DFT results

At the SG4 level, Ni5SiSeS (Cmcm) shows a calculated VBM–CBM gap of 0.00 eV.

At the hybrid DFT (HSE06) level, the (010) face of In4GaAsSb4 (Imm2) (9.0 Å thick layer) shows a calculated VBM–CBM gap of 1.06 eV.

According to hybrid DFT (HSE06), the (100) surface of CaNbO3 (Pnma) (5.6 Å film) has a calculated VBM–CBM gap of 0.00 eV.

According to AM05, Y4PdNi (C2/c) has a calculated VBM–CBM gap of 0.00 eV.

According to DFT (r2SCAN), the (001) face of V2Au (C2/m) (5.9 Å thick layer) has a calculated VBM–CBM gap of 0.00 eV.

At the DFT (PBEsol) level, the (11-20) face of Li2NbVSe4 (P-6m2) (3.4 Å thick layer) shows a calculated VBM–CBM gap of 0.00 eV.

According to hybrid DFT (HSE06), IrRhPt4Al8 (P2/m) has a calculated VBM–CBM gap of 0.00 eV.

At the DFT (LDA) level, V3Ru (Fm-3m) shows a calculated VBM–CBM gap of 0.00 eV.

At the hybrid DFT (HSE06) level, the (100) surface of CaYSe2F (P4/nmm) (7.9 Å film) shows a calculated VBM–CBM gap of 1.83 eV.

According to DFT (PBEsol), HfTiN2 (I4_1/amd) has a calculated VBM–CBM gap of 0.00 eV.

At the hybrid DFT (HSE06) level, AgZn4 (C2/m) shows a calculated VBM–CBM gap of 0.00 eV.

At the hybrid DFT (HSE06) level, the (001) face of Ag2TeO3 (silver tellurite) (P2_1/c) (3.6 Å thick layer) shows a calculated VBM–CBM gap of 3.12 eV.

According to HISS, the (001) face of AuSn4Sb (C2/c) (11.8 Å thick layer) has a calculated VBM–CBM gap of 0.00 eV.

At the hybrid DFT (HSE06) level, the (11-20) face of ScSe (scandium monoselenide) (P-6m2) (12.6 Å thick layer) shows a calculated VBM–CBM gap of 0.00 eV.

According to DFT (PBEsol), La3Ni2IrZn3 (P-6) has a calculated VBM–CBM gap of 0.00 eV.

At the HSE12 level, La2In (Pnma) shows a calculated VBM–CBM gap of 0.00 eV.

According to DFT (PBEsol), Ti2ZnSn (I4/mmm) has a calculated VBM–CBM gap of 0.00 eV.

At the evGW0@r2SCAN level, ScAsS4 (I-4) shows a calculated VBM–CBM gap of 3.24 eV.

At the HISS level, a (110)-cut slab of LaYRhCu (t ≈ 10 Å, outermost La atoms replaced with Sc) shows a calculated VBM–CBM gap of 0.00 eV.

At the hybrid DFT (HSE06) level, the (11-20) face of Sc2SnN (R-3m) (8.2 Å thick layer) shows a calculated VBM–CBM gap of 0.00 eV.

According to HISS, the (010) face of Sc2FeSi2 (C2/m) (3.9 Å thick layer) has a calculated VBM–CBM gap of 0.00 eV.

According to r2SCAN0, HfSnO4 (Pnc2) has a calculated VBM–CBM gap of 6.08 eV.

At the PBE0 level, SbAsSSe2 (Cm) shows a calculated VBM–CBM gap of 1.32 eV.

According to r2SCAN+SOC, the (100) surface of Nb5Pd2 (I4/mmm) (6.6 Å film) has a calculated VBM–CBM gap of 0.00 eV.

At the hybrid DFT (HSE06) level, Ca2LaY (P4mm) shows a calculated VBM–CBM gap of 0.00 eV.

At the hybrid DFT (HSE06) level, KAg3Cl5F (Amm2) shows a calculated VBM–CBM gap of 0.00 eV.

According to r2SCAN+SOC, the (110) face of Pb2CdSSe2 (I4mm) (11.9 Å thick layer) has a calculated VBM–CBM gap of 0.72 eV.

At the PBEsol+DMFT level, Ta5Fe (P4/mmm) shows a calculated VBM–CBM gap of 0.00 eV.

According to hybrid DFT (HSE06), the (101) surface of Ta5Rh4Pt (P4/mmm) (8.4 Å film) has a calculated VBM–CBM gap of 0.00 eV.

According to HSEsol, the (100) face of BaZnAlSi2 (I-4m2) (6.7 Å thick layer) has a calculated VBM–CBM gap of 0.00 eV.

According to hybrid DFT (HSE06), the (001) face of Rh2Ni (Pmmn) (15.5 Å thick layer) has a calculated VBM–CBM gap of 0.00 eV.

According to hybrid DFT (HSE06), the (110) face of MnCo3Ga4 (P4/mmm) (5.9 Å thick layer) has a calculated VBM–CBM gap of 0.00 eV.